Simulation summary

r2SCAN+rVV10 predicts that bis(ethylcyclopentadienyl)ruthenium adsorbed on a full inhibitor layer of butylamine (bound by BuNH2 → C4H11N*; 1.7 per nm²) on amorphous Si3N4 with 4.3×10¹⁴ cm⁻² NH2 and 4.3×10¹⁴ cm⁻² NH (1.16 nm² supercell) (remark: one patch of a glass that a learned potential made; the reference layer relaxed to a lower form; the slab has a lower form) has a shortest distance from the molecule's H to the surface's N of 2.42 Å, a vertical distance of the precursor's Ru above the undisturbed layer's highest heavy atom of 0.2 Å and a net Bader charge of the adsorbed molecule of -0.01 e.

r2SCAN+rVV10 on rescaled rev-vdW-DF2 geometries gives the P adatom on the mixed Ni/Si-terminated NiSi(111) surface (axes b < a < c, 1.3 P atoms/nm², most stable site) (remark: the same calculation in rev-vdW-DF2 missed its lab check on pure metals) an E_ad of P with μ_P = E(PH3) − (3/2) E(H2) (gas-phase molecules, negative if exothermic) of -1.30 eV.

ωB97M-V//ωB97X-D3(BJ) predicts that gaseous Al(NH2)2⁻ (anion of: diamidoaluminium) has a spin multiplicity of the lowest electronic state of 1.

r2SCAN predicts that a vacant O site near the interface of (001)-oriented monoclinic ZrO2 on amorphous SiO2 (0.2 Å into the monoclinic ZrO2 from interface 1, total charge +1, reaction: H in the O vacancy → the vacancy + H on a nearby anion) (remark: one path at one site in one model; a route with other bond changes is lower; only H's modes are counted; not checked against measurements) has a ZPE correction to the forward barrier (H) of -0.086 eV, a zero-point correction to the forward migration or reaction barrier for ²H of -0.061 eV, a zero-point shift of the backward barrier, protium of -0.149 eV, a ΔZPE‡_rev (D) of -0.106 eV, a zero-point energy contribution to ΔE of reaction, with hydrogen of 0.063 eV and a reaction-energy shift from zero-point motion for ²H of 0.045 eV.